DFT results

Crystal & Space group & System & Method & Remark & E$_f$ [eV/atom] \\
\hline
ScCr2Te4 & C2/m & - & HSE & doubtful: it includes the strain energy of another functional's geometry & -0.83 \\
orthorhombic Hf$_3$Ir$_5$ & Pbam, no. 55 & - & HSE & doubtful: it includes the strain energy of another functional's geometry & -1.01 \\
Ba3Sr3Sn2Te8 & Pm & - & GGA-PBEsol & - & -1.35 \\
RbCaCl3 & P4/mbm & - & HSE & - & -2.39 \\
orthorhombic Y$_2$Cu$_2$O$_2$SeS & Imma, no. 74 & - & r²SCAN & - & -2.23 \\
orthorhombic RuPt$_3$Cu$_2$Al$_2$ & Fmmm, no. 69 & - & BEEF-vdW & - & -0.52 \\
cubic Nb$_7$WCo$_{16}$ & P-43m, no. 215 & - & GGA-PBEsol & - & -0.18 \\
tetragonal Zr$_3$NbPd$_2$ & P4/mmm, no. 123 & - & r2SCAN+D3(BJ) & - & -0.41 \\
trigonal ordered NiSe$_{0.5}$S$_{1.5}$ & P-3m1, no. 164 & 2D form, 1 layer & MS1 & doubtful: it includes the strain energy of another functional's geometry & -0.27 \\
Tl5Br4I & I4/mmm & - & GGA-PBEsol & - & -0.86 \\
monoclinic ordered InBiS$_{0.5}$Se$_{0.5}$Te$_2$ & Cm, no. 8 & - & rVV10 & - & -0.28 \\
tetragonal Rb$_2$Hg$_2$SnI$_4$ & I4/mmm, no. 139 & - & MACE-MPA-0 (machine-learned potential) & - & -0.93 \\
monoclinic ordered Cd$_{0.8}$Zn$_{0.2}$S$_{0.6}$Se$_{0.4}$ & Cm, no. 8 & - & r2SCAN+SOC & doubtful: it includes the strain energy of another functional's geometry & -0.81 \\
monoclinic ordered Sc$_3$Hf$_{1.5}$Ti$_{0.5}$N$_4$ & Cm, no. 8 & - & HSE & - & -1.76 \\
tetragonal YSc$_4$N$_5$ & I4/m, no. 87 & - & MS2 & doubtful: it includes the strain energy of another functional's geometry & -1.98 \\
tetragonal CaRu$_2$C$_2$ & I4/mmm, no. 139 & - & r²SCAN & - & 0.03 \\